First-principles data

HSE06 predicts that Mn at a substitutional site in Si (μ_tot(q = +1) = 2 μB, μ_tot(q = 0) = 3 μB) (remark: may be a broken-symmetry spin state; such values missed their lab check) has a 0 K emission peak width (FWHM) for capture of a CBM electron by the +1 charge state of 0.10 eV and a full width at half maximum of the emission band at 0 K for hole capture at charge 0 of 0.11 eV.
HISS gives Tc at the Hf position in monoclinic HfO2 (μ_tot(q = -1) = 2 μB, μ_tot(q = -2) = 1 μB) (remark: the host also self-traps holes; such values missed their lab check) a full width at half maximum of the emission band at 0 K for hole capture at charge -2 of 0.56 eV.
DD-r²SCAN gives As on Ga's site in wurtzite GaN (P63mc) (net spin 1 μB at charge +1 and 0 μB at charge 0) (remark: one charge is never the lowest (negative U); such values missed their lab check) a full width at half maximum of the emission band at 0 K for hole capture at charge 0 of 0.48 eV.
HSE06 gives a N vacancy defect paired with Si on the N site in β-N4Si3 (P6_3/m) (3-fold Si-coordinated N site (mean distance 1.73 Å) and 3-fold Si-coordinated N site (mean distance 1.74 Å), total magnetic moment 1 μB for q = +1 and 0 μB for q = 0, metastable configuration for q = 0) (remark: such values missed their lab check) a 0 K emission peak width (FWHM) for capture of a CBM electron by the +1 charge state of 0.59 eV and a full width at half maximum of the emission band at 0 K for hole capture at charge 0 of 0.58 eV.
DD-r²SCAN predicts that interstitial H next to interstitial H in 4H-SiC (P63mc) (net spin 1 μB at charge -1 and 0 μB at charge -2) (remark: one charge is never the lowest (negative U); the pair isn't bound at some charges; such values missed their lab check) has a 0 K emission peak width (FWHM) for capture of a CBM electron by the -1 charge state of 0.57 eV.